Computed values

- TlDySe2 (space group R-3m): r2SCAN and r2SCAN+rVV10 electronic part of the relative permittivity (εel) 7.47, phonon contribution to the static permittivity 13.5, n 2.73, Δn 0.125, reflectance in the transparent region below the gap 0.216, electronic polarizability 18.5 Å³ per formula unit
- Sr2CaSnSe4 (space group P2/m): HSE06 electronic part of the relative permittivity (εel) 6.29, n 2.51, Δn 0.097, reflectance in the transparent region below the gap 0.185, electronic polarizability 34.8 Å³ per formula unit
- Ca3Al3NbSi2O14 (space group P321): r2SCAN electronic part of the relative permittivity (εel) 3.16, phonon contribution to the static permittivity 11.9, n 1.78, Δn 0.052, reflectance in the transparent region below the gap 0.078, electronic polarizability 27.3 Å³ per formula unit
- AgCoPO4 (space group P-1): HSE06 electronic part of the relative permittivity (εel) 3.42, n 1.85, Δn 0.022, reflectance in the transparent region below the gap 0.089, electronic polarizability 8.73 Å³ per formula unit
- ZnBeS2 (space group Pmn2_1): r2SCAN electronic part of the relative permittivity (εel) 5.22, phonon contribution to the static permittivity 2.76, n 2.28, Δn 0.035, reflectance in the transparent region below the gap 0.153, electronic polarizability 9.40 Å³ per formula unit
- Ba2CoUO6 (space group Fm-3m): HSE06 electronic part of the relative permittivity (εel) 4.38, n 2.09, Δn 0.000, reflectance in the transparent region below the gap 0.125, electronic polarizability 18.7 Å³ per formula unit
- jarosite-type RbFe3(SeO4)2(OH)6: r2SCAN+U and HSE06 electronic part of the relative permittivity (εel) 3.22, phonon contribution to the static permittivity 4.66, n 1.80, Δn 0.072, reflectance in the transparent region below the gap 0.081, electronic polarizability 29.2 Å³ per formula unit
- Sr5NbN5 (space group Pbcm): r2SCAN electronic part of the relative permittivity (εel) 5.53, phonon contribution to the static permittivity 11.2, n 2.35, Δn 0.037, reflectance in the transparent region below the gap 0.163, electronic polarizability 30.2 Å³ per formula unit
- calcium orthoplumbate (space group Pbam): r2SCAN electronic part of the relative permittivity (εel) 4.27, phonon contribution to the static permittivity 9.37, n 2.07, Δn 0.100, reflectance in the transparent region below the gap 0.121, electronic polarizability 12.0 Å³ per formula unit
- beta-dirubidium carbonate: r2SCAN electronic part of the relative permittivity (εel) 2.30, phonon contribution to the static permittivity 4.13, n 1.52, Δn 0.100, reflectance in the transparent region below the gap 0.042, electronic polarizability 8.01 Å³ per formula unit
- SnV2O6 (space group P-31m): r2SCAN+U and HSE06 electronic part of the relative permittivity (εel) 5.67, phonon contribution to the static permittivity 19.2, n 2.38, Δn 0.320, reflectance in the transparent region below the gap 0.167, electronic polarizability 13.7 Å³ per formula unit
- AgNiF5 (space group C2/c): HSE06 electronic part of the relative permittivity (εel) 4.32, n 2.08, Δn 0.969, reflectance in the transparent region below the gap 0.123, electronic polarizability 11.6 Å³ per formula unit
- VO(PO4) (space group P4/n): r2SCAN and r2SCAN+rVV10 electronic part of the relative permittivity (εel) 4.43, phonon contribution to the static permittivity 7.76, n 2.11, Δn 0.266, reflectance in the transparent region below the gap 0.127, electronic polarizability 9.75 Å³ per formula unit
- rock-salt silver(I) chloride (space group Fm-3m): HSE06 electronic part of the relative permittivity (εel) 4.18, n 2.05, Δn 0.000, reflectance in the transparent region below the gap 0.118, electronic polarizability 5.24 Å³ per formula unit [experiment: electronic permittivity 3.9, refractive index 1.98 (infrared window material)]
- phase Egg (AlSiO3(OH)): HSE06 electronic part of the relative permittivity (εel) 3.01, n 1.74, Δn 0.021, reflectance in the transparent region below the gap 0.072, electronic polarizability 5.17 Å³ per formula unit [experiment: AlSiO3(OH) (pianlinite): refractive index 1.539 (at 589 nm, single value)]
- La2CuTiO6 (space group P2_1/c): HSE06 electronic part of the relative permittivity (εel) 4.94, n 2.22, Δn 0.044, reflectance in the transparent region below the gap 0.144, electronic polarizability 16.7 Å³ per formula unit